First-principles data

Task: estimate the RPBE result for the Co4GeP3 (100) surface (space group P21/m, #11).
Answer: E_ads of CO (RPBE) -1.36 eV

Q: What does RPBE give for the PtGa (11-20) surface (space group P63/mmc, #194)?
A: The E_ads of CO (RPBE) is -0.72 eV.

Q: What does RPBE give for the Ti4Ta2Sn3C4 (0001) surface (space group R3m, #160)?
A: The E_ads of CO (RPBE) is -0.02 eV.

Task: estimate the RPBE result for the (100) surface of Hf5Ru8In5 (space group Cmmm) (slab: large).
Answer: E_ads of CO (RPBE) -0.01 eV

Q: What does RPBE give for the (0001) surface of NaTi3O2N2 (space group R-3m) (slab: large)?
A: The E_ads of CO (RPBE) is -0.43 eV.

Task: estimate the RPBE result for the Pd5Bi2Te2 (20-21) surface (space group P-6m2, #187) (slab: large).
Answer: E_ads of CO (RPBE) -1.04 eV

Task: estimate the RPBE result for the HfIr5Ga2 (001) surface (space group I4/mmm, #139).
Answer: E_ads of CO (RPBE) -0.68 eV

Task: estimate the RPBE result for the RhSnSb (111) surface (space group F-43m, #216).
Answer: E_ads of CO (RPBE) -0.75 eV

Task: estimate the RPBE result for the Cu2ZnSiSe2S2 (100) surface (space group C2, #5) (slab: large).
Answer: E_ads of CO (RPBE) -0.57 eV

Task: estimate the RPBE result for the Ga2SnBi2 (116) surface (space group I4/mmm, #139) (remark: relaxed again to a volume 9% larger than its try's).
Answer: E_ads of CO (RPBE) -0.02 eV, E_ads of COOH (RPBE) -0.05 eV and difference in adsorption energies ΔΔE_ads(CO − COOH) at the RPBE level 0.03 eV

Q: What does RPBE give for the ScMoGa6 (110) surface (space group Cmmm, #65)?
A: The E_ads of CO (RPBE) is -1.76 eV.

Task: estimate the RPBE result for the (011) surface of NiCuSb2 (space group Pmma).
Answer: E_ads of CO (RPBE) -0.68 eV

Task: estimate the RPBE result for the BaLaPd2As2O2 (001) surface (space group Pmma, #51) (slab: large).
Answer: E_ads of CO (RPBE) -0.39 eV

Task: estimate the RPBE result for the KHf2ZrC2O2 (0001) surface (space group R-3m, #166) (slab: large).
Answer: E_ads of CO (RPBE) -0.25 eV

Q: What does RPBE give for the K2Hf4Zr2C3O6 (001) surface (space group C2/m, #12) (slab: large)?
A: The E_ads of CO (RPBE) is -0.24 eV.

Task: estimate the RPBE result for eta2-CuAl (space group C2/m).
Answer: E_ads of CO (RPBE) -0.36 eV, E_ads of COOH (RPBE) -0.98 eV and difference in adsorption energies ΔΔE_ads(CO − COOH) at the RPBE level 0.62 eV